Calculated properties

At the PBEsol level, the band of the bend of OH bonded to La (one mode per cell) at the reacting site before the step La-O-H* + HfCl4 → La-O-HfCl3* + HCl (earlier: LaCp3 binds at O-H and loses Cp as CpH, then H2O replaces the grafted group's Cp with OH, releasing CpH (twice)) on SiO2(101) (α-cristobalite, 4.9 single silanols/nm²) (1.6 nm² cell) (remark: not checked against measurements; other bonds also changed, which the equation doesn't show; less sure, as it couples to atoms that were held) shows an infrared intensity (per cell, field normal to the surface) of 0.4 km/mol. According to r2SCAN+rVV10, the band of the twist of SiH2 bonded to Cl and Si (one mode per cell) at the reacting site after the step SiH2Cl2(g) → SiH2Cl* + Cl* (at two neighbouring top atoms (bare Si and bare Si)) on Si(111) slab with H atoms on the remaining surface sites (1.2 nm² cell) (remark: not checked against measurements; the product may have lower forms) has an infrared intensity (per cell, field normal to the surface) of 0.3 km/mol. At the PBEsol level, the band of the antisymmetric deformation of CH3 bonded to three Ru (2 modes per cell) at the reacting site after the step NMe2* → NMe* + CH3* (earlier: NMe2 is adsorbed alone) on bare Ru(0001) (1.0 nm² cell) (remark: not checked against measurements; the product may have lower forms) shows an infrared intensity (per cell, field normal to the surface) of 0.0 km/mol. According to r2SCAN+rVV10, the band of the rock of CH3 bonded to Mo and Si (the lower in wavenumber of 2 such; 3 modes per cell) at the reacting site before the step F* + SiMe3* → SiMe3F (earlier: SiMe3F dissociates at its bond to F) on bare Mo(110) surface (1.1 nm² cell) (remark: not checked against measurements) has an infrared intensity (per cell, field normal to the surface) of 0.5 km/mol. According to rev-vdW-DF2, the band of the rock of NH2 bonded to Si (4 modes per cell) at the reacting site before the step N-H* + SiMe3(NMe2) → N-SiMe2(NMe2)* + CH4 on (0001) face of beta-Si3N4 carrying 6.0 NH2 sites and 6.0 NH sites per nm² (1.5 nm² cell) (remark: not checked against measurements) has an infrared intensity (per cell, field normal to the surface) of 8.9 km/mol. According to PBEsol, the band of the twist of SiH2 bonded to N and O (mixed with the C-C stretch of CH3 bonded to C; one mode per cell) at the reacting site before the step O-SiH2(NHtBu)* + H2O → O-SiH2(OH)* + tBuNH2 (earlier: SiH2(NHtBu)2 binds at O-H and loses NHtBu as tBuNH2) on a-InGaZnO4 surface at a coverage of 6.9 OH/nm² (1.2 nm² cell) (remark: not checked against measurements; one small patch, and a learned potential made the glass; rough, from few k-points) has an infrared intensity (per cell, summed over both in-plane directions) of 4.5 km/mol. According to rev-vdW-DF2, the band of the Al-O stretch of OH bonded to two Al and Hf (the higher in wavenumber of 2 such; one mode per cell) at the reacting site before the step O-H* + (O)2HfCl2* → (O)3HfCl* + HCl (earlier: HfCl4 binds at O-H and loses Cl as HCl, then the grafted group loses Cl as HCl to another O-H) on hydroxylated alpha-Al2O3 (0001) carrying 15.3 × 10¹⁴ bridging OH/cm² (1.4 nm² cell) (remark: not checked against measurements; less sure, as it couples to atoms that were held) has an infrared intensity (per cell, field normal to the surface) of 24 km/mol. According to r2SCAN+rVV10, the band of the antisymmetric Hf-O stretch of OH bonded to two Hf (one mode per cell) at the reacting site before the step O-H* + O-HfCl3* → (O)2HfCl2* + HCl (earlier: HfCl4 binds at O-H and loses Cl as HCl) on a-HfO2 surface at a coverage of 6.7 OH/nm² (1.2 nm² cell) (remark: not checked against measurements; one small patch, and a learned potential made the glass) has an infrared intensity (per cell, field normal to the surface) of 36 km/mol.